Computed values

DFT (r2SCAN) predicts that half-Heusler LiGaSn has a ΔH_f of -0.25 eV per atom.